First-principles data

Q: What does DFT-HSE06 give for the (11-20) surface of Mg2InN (R-3m) (8.0 Å film) (remark: doubtful)?
A: The density of states within about 0.2 eV of the Fermi level is 0.125 states/eV per atom.

Task: estimate the WC result for Cu2STe (No. 122).
Answer: density of states within about 0.2 eV of the Fermi level 0.688 states/eV per atom

Task: estimate the TM result for the (11-20) face of C3Nb3Ti (No. 160) (7.7 Å film).
Answer: density of states within about 0.2 eV of the Fermi level 0.677 states/eV per atom

Q: What does DFT-HSE06 give for a (010) slab of Co5CuPt6 (about 11 Å thick ({110} on the underlying tetragonal axes)) (remark: doubtful: the cells may be in different spin or electronic states, so their differences needn't come from the stated change)?
A: The density of states within about 0.2 eV of the Fermi level is 0.308 states/eV per atom, the spin polarisation near the Fermi level is -27.04 % and the largest spin moment on one atom is 2.589 μB.

Q: What does WC give for a (0001) slab of Ag3Mg (about 7 Å thick, with Cu for the outermost Ag) (remark: doubtful)?
A: The density of states within about 0.2 eV of the Fermi level is 0.628 states/eV per atom.

Q: What does DFT-PBEsol give for the (101) face of palladium monoselenide (No. 131) (6.3 Å film) (remark: doubtful: this method may have relaxed the cell to another structure than the given one)?
A: The density of states within about 0.2 eV of the Fermi level is 0.575 states/eV per atom.

Q: What does optPBE-vdW give for the (001) face of Mo8TaW2 (No. 12) (5.9 Å film)?
A: The density of states within about 0.2 eV of the Fermi level is 1.068 states/eV per atom.

Q: What does DFT-HSE06 give for a (110) slab of Au3In3Sn2 (about 10 Å thick ({110} on the underlying tetragonal axes))?
A: The density of states within about 0.2 eV of the Fermi level is 0.313 states/eV per atom.